the gas-phase reaction TaH(CH3)2Cl2 + H2 → TaH2(CH3)Cl2 + CH4 was studied in ωB97X-D3(BJ), where its ΔS of reaction at 1 bar and 298 K equals 18.1 J/(mol K) and its ΣZPE(products) − ΣZPE(reactants) equals 17.4 kJ/mol. zinc blende AlN with Ca on 25% of the cation sites and Ge on 25% of the cation sites (stress-free, one quasi-random Al24Ca12Ge12N48 cell) was studied in r2SCAN+rVV10, where its cell volume per cation equals 24.22 Å^3. A zinc-on-aluminum substitution neighboring a germanium-on-aluminum substitution (Zn_Al–Ge_Al) in wurtzite aluminum nitride (P63mc) (charge -1, spin 1/2, about C1 symmetry, nucleus: Al with 4 N at 1.89 to 1.90 Å, 5.22 Å from the atom with the most spin) was studied in PBEsol on HSE06 geometries (remark: this charge is never the stable one; the isotropic part lacks core polarization), where its ²⁷Al isotropic hyperfine coupling constant equals 16.1 MHz and its ²⁷Al anisotropic hyperfine constant b (A∥ = a + 2b) equals 0.30 MHz. Within rev-vdW-DF2//r2SCAN+rVV10, the etch reaction LiF(s) + CH3COOH(g) → Li(CH3COO)(g) + HF(g) of LiF bulk (Fm-3m) (remark: only r2SCAN+rVV10 has a lab check's verdict) is found to have an overall reaction energy per atom removed of 2.41 eV. Within r2SCAN+rVV10, GaN with 16.7% cation-site In doping in the layered-hexagonal (h-BN-type) phase, layers held planar (clamped to the wurtzite phase's (0001) plane at -3% biaxial strain, one quasi-random Ga40In8N48 cell) is found to have a mean net Bader charge of Ga of 1.63 e, a mean net Bader charge of In of 1.60 e and a mean net Bader charge of N of -1.63 e. One impact of a neutral 25 eV Ar atom on β-Si3N4(0001) with 6.0 NH2 and 6.0 NH per nm², after 4.0 exchanges per nm² of NH2 for Cl (incident along the normal, aimed at a point 0.1 Å from the highest Si atom, on a line that passes 0.53 Å from H 0.8 Å above the top and 0.93 Å from N at the top, slab at 0 K, depths below the host's highest atom, negative above it) was studied in r2SCAN molecular dynamics (remark: the total energy wasn't well conserved; one trajectory, not a mean), where its kinetic energy of the target slab 187 fs into the simulation equals 7.70 eV and its kinetic energy of the target slab 227.6 fs into the simulation equals 6.00 eV. A substitutional silicon impurity neighboring a substitutional indium impurity (Si_Ge–In_Ge) in germanium-I (at the measured lattice, charge -1, C3v symmetry) was studied in DFT (r2SCAN), where its mean bond length d_Si–Ge from the defect Si to its 3 nearest Ge atoms (64-atom host supercell, 1×1×1 k-mesh) equals 2.381 Å and its total spin magnetic moment equals 0 μB. Within r2SCAN+rVV10//rev-vdW-DF2, I transfer from adsorbed SiHI2 to the Si/Ti-terminated C54-TiSi2(131) surface (unit cell with a < b < c) to give SiHI* and I* (remark: the same calculation in rev-vdW-DF2 missed its lab check) is found to have a forward barrier E_a,fwd, referenced to the adsorbed reactant of 0.07 eV. Within PBE0-D3(BJ)/SMD//B3LYP-D4, the GeF3-SnH3 + HO2⁻ reaction in aqueous solution (Ge–Sn bond oxidation, GeSn cluster model) (3 further explicit waters, etchant at 1 mol/L, multistep oxidation) (remark: this method missed its lab check; no saddle was found, so a constrained structure stands in for it; in ωB97M-V/SMD it lies below a neighboring minimum, so is no barrier from that side) is found to have a ΔG of TS1 for Ge-O bond formation at 25 °C with respect to the separate reactants of 57.5 kJ/mol. Migration of the Fe_Ti–V_Ti pair in Ti2CN (I41/amd) (an ordered alloy) was studied in optB86b-vdW on r2SCAN geometries (remark: the same calculation in r2SCAN missed its lab check; diffusion in real samples may be far faster), where its equilibrium-vacancy diffusion activation energy with μ_Ti set to bulk Ti equals 9.24 eV. an isolated Rh adatom at the B-type step (triangular microfacet) on Ir(111) was studied in transition-state theory on r2SCAN+rVV10 (remark: this method missed its lab check on barriers; the program warned about an electronic state), where its rate constant k(25 °C) per path for descent of the step by hopping equals 12000 s⁻¹, its rate constant k(100 °C) per path for descent of the step by hopping equals 520000 s⁻¹, its rate constant k(250 °C) per path for descent of the step by hopping equals 4e+07 s⁻¹ and its rate constant k(400 °C) per path for descent of the step by hopping equals 4.4e+08 s⁻¹. Within RPBE on r2SCAN geometries, vacancy-mediated titanium diffusion in RhSi (rhodium silicide) (Pnma) (on Rh's site, paired with a vacancy of Rh, axes b < a < c) (remark: the same calculation in r2SCAN missed its lab check; an upper bound) is found to have an E_a for diffusion at constant c_v of 2.46 eV. the [Ga(C8H4O4)(H2O)4]⁺ cation in water (octahedral, singlet, ligand bound by 2 carboxyl O; ligand, in any protonation state: phthalate) was studied in ωB97M-V/SMD//B3LYP-D4 with no outer waters, where its IAO charge on Ga equals 1.35 e, its intrinsic atomic orbital charge on the phthalate ligand equals -1.30 e, its mean net charge per inner-sphere water molecule in the intrinsic atomic orbital basis equals 0.24 e and its IAO charge on the most positive H equals 0.452 e. Al3Ir (P63/mmc) (Na3As-type structure, in tension along [2-1-10], other stresses relaxed) was studied in DFT (r2SCAN) (remark: past the first instability in r2SCAN), where its true tensile stress σ at ε = 20% equals 22.8 GPa, its true tensile stress σ at ε = 22.5% equals 22.8 GPa, its true tensile stress σ at ε = 25% equals 22.6 GPa and its true tensile stress σ at ε = 27.5% equals 22.2 GPa. Within hybrid DFT (HSE06), an O vacancy in amorphous InGaZnO4 of low density (5.24 g/cm³) (remark: a learned potential made the glass; not checked against measurements; the RPA puts such levels lower in energy) is found to have a transition energy E(+2/0), standard deviation over sites of 0.40 eV and a standard deviation over sites of the transition level ε(+2/0), including any exothermic hop at each charge of 0.23 eV. A gallium vacancy neighboring a zinc-on-gallium substitution (V_Ga–Zn_Ga) in zinc-blende gallium arsenide (F-43m) (net spin 1 μB at charge -1 and 0 μB at charge -2) was studied in DFT (r2SCAN) (remark: the same atoms are lower as another defect; the spin is unsure; the pair isn't bound at some charges; this method missed its lab check), where its ε(-1/-2) − E_v equals 0.29 eV and its E_c − ε(-1/-2) equals 0.66 eV. Within DFT (r2SCAN), CuLaP2Se6 (monolayer, CuInP2S6-type) (relaxed from a polar start, dipole pointing up) (remark: not checked against measurements; another form is lower than the polar one) is found to have an a of 6.634 Å, a vertical centre-to-centre distance between the highest and lowest atoms of 3.55 Å, an out-of-plane 2D polarisation (positive upwards) of 0.440 pC/m and an electrostatic potential step ΔV (upper minus lower vacuum) of 0.050 V. Within ωB97X-D3(BJ), the gas-phase oxidative addition MoBr4 + CH4 → MoH(CH3)Br4 is found to have a net charge on the Mo atom in reactant 1 by Hirshfeld partitioning of 0.49 e, a C–H bond length (reacting bond, second reactant) of 1.10 Å, a MBO(C–H) for the reacting bond in the second reactant of 1.00 and a Hirshfeld (stockholder) charge of carbon in the second reactant of -0.17 e. Within HISS, a substitutional tellurium impurity neighboring a substitutional carbon impurity (Te_Si–C_Si) in c-silicon (net spin 1 μB at charge +1 and 0 μB at charge 0) is found to have a mass-weighted displacement ΔQ between charge states +1 and 0 of 0.97 amu^½ Å and a maximum displacement of any atom between the q = +1 and q = 0 geometries of 0.07 Å. One CO molecule in a-GeS2 (at one cell's lowest site, centred 3.59 Å from the nearest atom of the undisturbed glass, closest contact O to S 3.32 Å) was studied in rev-vdW-DF2 on r2SCAN+rVV10 geometries (remark: not checked against measurements; a learned potential made the glass), where its E(host + dissolved gas) − E(host) − E(free gas) equals -0.28 eV. Within r2SCAN-D4/SMD//B3LYP-D4, the oxidative reaction of the ClO⁻ ion with the Ge–Ge linkage of Ge(GeH3)3–GeH3 (a molecular model of germanium) in aqueous medium (3 further explicit waters, etchant at 1 mol/L, one-step oxidation) (remark: this method missed its lab check; only the oxidant's O transfer was searched, and its Cl transfer may be much faster; ωB97M-V's barriers for Ge and SiGe are far above those from measured etch rates) is found to have a Δ‡G at 25 °C (greatest increase from the reactants or any preceding local minimum) of 76.8 kJ/mol and a log₁₀(k_TST/s⁻¹) per bond (25 °C, [etchant] = 1 M) of -0.7. initially clean, unterminated 4H-SiC(11-20) after adsorbing 1.9 nm⁻² of H (1.07 nm² cell) was studied in r2SCAN+rVV10 (remark: this method missed its lab check on level shifts), where its change in the vacuum level from the unmodified surface, with potentials aligned deep in the slab equals -0.16 eV. H elimination from adsorbed SiH3CH3 to adsorbed SiH2CH3 on Si-terminated PtSi(011) (lattice axes b < a < c) carrying 15.8 preadsorbed Si/nm² (1.58 nm² cell) was studied in r2SCAN+rVV10//rev-vdW-DF2 (remark: the same calculation in rev-vdW-DF2 missed its lab check on clean surfaces' barriers; the surface itself rearranges; the search may have missed a lower arrangement of the layer), where its forward barrier E_a,fwd, referenced to the adsorbed reactant equals 0.70 eV and its E_TS − E(gas-phase reactant) equals 0.36 eV. In on Al's site in alpha-Al2O3 (R-3c) (net spin 1 μB at charge -1 and 0 μB at charge -2) was studied in DD-r2SCAN (remark: one charge is never the lowest (negative U)), where its mass-weighted displacement ΔQ between charge states -1 and -2 equals 2.49 amu^½ Å and its maximum displacement of any atom between the q = -1 and q = -2 geometries equals 0.19 Å.